DFT results

Compound & Space group & Case & Method & Distance from the Er atom to its nearest neighbour, S (charge +2) [Å] & Displacement of the Er atom from the lattice site (charge +2) [Å] & Distance from the Er atom to its nearest neighbour, S (charge 0) [Å] & Displacement of the Er atom from the lattice site (charge 0) [Å] & Distance from the Er atom to its nearest neighbour, S (charge -2) [Å] & Displacement of the Er atom from the lattice site (charge -2) [Å] \\
\hline
stibnite diantimony trisulfide & Pnma, orthorhombic & Er at the Sb position, substitutional on Wyckoff letter c (multiplicity 4), sulfur coordination number 5, mean neighbour distance 2.70 Å & HSE06 & 2.68 & 0.88 & 2.74 & 0.43 & 2.74 & 0.43 \\